MgBi2O (space group Pmna)
functional: r²SCAN
width of the hyperbolic range of photon energy: 0.12 eV
chroma C*: 1
lightness L*: 96
redness a*: -1
yellowness b*: 0.0
least plasma energy over polarisations: 0.04 eV

Ba4Bi3SnO12 (space group R-3)
functional: r2SCAN+rVV10
width of the hyperbolic range of photon energy: 0.00 eV
chroma C*: 14
lightness L*: 36
redness a*: 9
yellowness b*: -10
least plasma energy over polarisations: 2.27 eV

B1 yttrium monotelluride
functional: r²SCAN
width of the hyperbolic range of photon energy: 0.00 eV
chroma C*: 44
lightness L*: 60
redness a*: 17
yellowness b*: 41
least plasma energy over polarisations: 5.82 eV

trigonal Li<sub>3</sub>CaSi<sub>8</sub> (space group P-3m1, no. 164)
functional: r²SCAN
width of the hyperbolic range of photon energy: 0.04 eV
chroma C*: 9
lightness L*: 64
redness a*: -6
yellowness b*: -7
least plasma energy over polarisations: 3.61 eV

BaCd2Zn4 (space group I4/mmm)
functional: r²SCAN
width of the hyperbolic range of photon energy: 0.00 eV
chroma C*: 0.0
lightness L*: 87
redness a*: 0.00
yellowness b*: 0.0
least plasma energy over polarisations: 4.51 eV

hexagonal Mg<sub>8</sub>Ti<sub>3</sub>TaCO<sub>7</sub>N<sub>4</sub> (space group P6<sub>3</sub>mc, no. 186)
functional: r²SCAN
width of the hyperbolic range of photon energy: 0.11 eV
chroma C*: 15
lightness L*: 45
redness a*: 11
yellowness b*: -10
least plasma energy over polarisations: 0.00 eV

MgZnSc6Ti8N16 (space group Pmm2)
functional: r²SCAN
width of the hyperbolic range of photon energy: 0.00 eV
chroma C*: 9
lightness L*: 55
redness a*: -4
yellowness b*: -8
least plasma energy over polarisations: 3.52 eV

monoclinic Ni<sub>2</sub>RuIr<sub>2</sub> (space group C2/m, no. 12)
functional: r2SCAN+rVV10
width of the hyperbolic range of photon energy: 0.00 eV
chroma C*: 2
lightness L*: 90
redness a*: -1
yellowness b*: 2
least plasma energy over polarisations: 3.97 eV

Pb2Bi7Se (space group R3m)
functional: r2SCAN+rVV10
width of the hyperbolic range of photon energy: 0.00 eV
chroma C*: 2
lightness L*: 89
redness a*: -1
yellowness b*: 2
least plasma energy over polarisations: 1.58 eV

hexagonal ScW<sub>4</sub>C<sub>5</sub> (space group P6<sub>3</sub>/mmc, no. 194)
functional: r²SCAN
width of the hyperbolic range of photon energy: 0.15 eV
chroma C*: 5
lightness L*: 70
redness a*: -2
yellowness b*: -5
least plasma energy over polarisations: 1.40 eV

tetragonal Th<sub>4</sub>GeTeSe<sub>2</sub> (space group P4/mmm, no. 123)
functional: r2SCAN+rVV10
width of the hyperbolic range of photon energy: 0.00 eV
chroma C*: 10
lightness L*: 63
redness a*: 10
yellowness b*: 0.0
least plasma energy over polarisations: 4.20 eV

tetragonal Li<sub>4</sub>In<sub>11</sub>Sb (space group I4/mmm, no. 139)
functional: r2SCAN+rVV10
width of the hyperbolic range of photon energy: 0.00 eV
chroma C*: 1
lightness L*: 94
redness a*: 0.00
yellowness b*: 1
least plasma energy over polarisations: 6.39 eV

ZrNbS4 (space group P-3m1)
functional: r2SCAN+rVV10
width of the hyperbolic range of photon energy: 0.01 eV
chroma C*: 7
lightness L*: 69
redness a*: -5
yellowness b*: 5
least plasma energy over polarisations: 0.30 eV

orthorhombic manganese tetraboride (MnB<sub>4</sub>) (space group Pnnm, no. 58)
functional: r²SCAN
width of the hyperbolic range of photon energy: 0.02 eV
chroma C*: 1
lightness L*: 72
redness a*: 1
yellowness b*: 0.0
least plasma energy over polarisations: 1.48 eV

tetragonal K<sub>2</sub>In<sub>2</sub>BiAs (space group P4mm, no. 99)
functional: r2SCAN+rVV10
width of the hyperbolic range of photon energy: 0.33 eV
chroma C*: 4
lightness L*: 72
redness a*: -3
yellowness b*: 3
least plasma energy over polarisations: 1.04 eV

trigonal CaLaSiI<sub>3</sub> (space group P3m1, no. 156)
functional: r²SCAN
width of the hyperbolic range of photon energy: 0.74 eV
chroma C*: 6
lightness L*: 45
redness a*: 1
yellowness b*: -6
least plasma energy over polarisations: 0.00 eV